Calculated properties

formula & symmetry & case & method & remark & result \\
\hline
fergusonite LuNbO4 & C2/c & Cd substituting for Lu, 1 in 4 & DFT (PBEsol) & doubtful: the moment doesn't fit the electron count, so bands are partly filled on this k-mesh & net spin moment of the cell 0.821 μB; largest spin moment on one atom 0.063 μB \\
cubic RhCoZnGa & #216 & neutral vacancy on the Ga sublattice (V_Ga), periodic cell with 32 atoms & hybrid DFT (HSE06) & doubtful & density of states within about 0.4 eV of the Fermi level 0.364 states/eV per atom \\
tetragonal Sr2Pd4P3Sb & #115 & neutral H interstitial defect (H_i), periodic cell with 30 atoms & r2SCAN+SOC & - & density of states within about 0.4 eV of the Fermi level 0.429 states/eV per atom \\
cubic V15Ru & #221 & - & DFT (r2SCAN) & - & density of states within about 0.4 eV of the Fermi level 1.425 states/eV per atom \\
trigonal MgLaNi2P2 & #164 & Li at the Mg position (Li_Mg), 1 of 4 replaced & optPBE-vdW & - & density of states within about 0.4 eV of the Fermi level 0.492 states/eV per atom \\
Co4Pt3Ni & Immm & (010) surface, 5.6 Å film & hybrid DFT (HSE06) & doubtful: the cells may be in different spin or electronic states, so their differences needn't come from the stated change & magnetic moment 1.38 μB/atom \\
tetragonal MoCu & #123 & - & DFT (r2SCAN) & - & density of states within about 0.4 eV of the Fermi level 0.658 states/eV per atom \\
trigonal Ga5AlN5As & #143 & In at the Ga position (In_Ga) (site 3 of 3), In doping level: 20% & DFT (LDA) & - & calculated widest gap near the Fermi level 1.119 eV; calculated gap between filled and empty levels 1.119 eV \\
B24C5As & Cm & middle pair & hybrid DFT (HSE06) & doubtful: the cells may differ in a second way, such as a distortion that only some of them made, so their differences needn't come from the stated change & calculated widest gap near the Fermi level 1.294 eV; calculated gap between filled and empty levels 1.294 eV \\
orthorhombic Ge3Si(010) slab & #26 & 13.7 Å film with H-terminated surfaces & DFT (LDA) & - & electron affinity 3.82 eV \\
Pd3AgCu2 & P-3m1 & neutral Pd-on-Ag antisite, 54-atom cell, from the pure elements & DFT (r2SCAN) & - & formation energy -0.09 eV \\
triclinic Sn2Si2Ge3 & #1 & neutral vacancy on the Ge sublattice (V_Ge) (site 5 of 6), periodic cell with 42 atoms & DFT (PBEsol) & doubtful: a label or description may not fit the structure that was computed & mean outward shift of the defect site's first shell of neighbours -0.558 Å \\
monoclinic Nb2W2Mo3(100) slab & #12 & slab thickness = 9.9 Å & HSE03+SOC & - & work function 3.92 eV \\
triclinic Sr2B2S5 & #1 & Sb at the S position (Sb_S) (site 5 of 5), 1 of 20 replaced & BEEF-vdW & doubtful: it includes the strain energy of another functional's geometry & substitution energy 3.54 eV \\
monoclinic In3Se4(110) slab & #12 & slab thickness = 11.4 Å & r2SCAN+SOC & - & work function 4.55 eV \\
monoclinic Na6P2SbSe7 & #8 & dopants on nearby sites & DFT (PBEsol) & doubtful & calculated widest gap near the Fermi level 0.206 eV \\
monoclinic In5AlAs6 & #6 & neutral Al-on-In antisite (Al_In) (site 4 of 5), periodic cell with 24 atoms & DFT (r2SCAN) & - & mean outward shift of the defect site's first shell of neighbours -0.127 Å; largest shift of a host atom 0.142 Å \\
Ti2MoBi & P4/mmm & Ta substituting for Ti, 1 in 16 & DFT (PBEsol) & - & substitution energy 0.80 eV \\
tetragonal PbSe2(100) slab & #140 & slab thickness = 12.8 Å & DFT (PBEsol) & - & surface energy 0.39 J/m2 \\
ZrAgZn2 & P4/mmm & neutral Zr-on-Ag antisite, 32-atom cell & DFT (PBEsol) & - & density of states within about 0.4 eV of the Fermi level 0.579 states/eV per atom \\
monoclinic Mg3HfZr2N6 & #12 & - & DFT (r2SCAN) & doubtful & electron effective mass 0.37 m_e \\
hexagonal AgCuFe2O4 & #187 & Cd at the Ag position (Cd_Ag), 1 of 4 replaced & r2SCAN+rVV10 & doubtful: it includes the strain energy of another functional's geometry & substitution energy -0.22 eV \\
monoclinic Sr2ZrPbO6 & #14 & - & r2SCANh & - & calculated widest gap near the Fermi level 3.739 eV; calculated gap between filled and empty levels 3.739 eV \\
tetragonal Ti5WMn4 & #123 & neutral vacancy on the Ti sublattice (V_Ti) (8-fold site), periodic cell with 40 atoms & DFT (PBEsol) & - & density of states within about 0.4 eV of the Fermi level 1.155 states/eV per atom; spin polarisation near the Fermi level -23.90 %; net spin moment of the cell 9.761 μB; largest spin moment on one atom 1.438 μB \\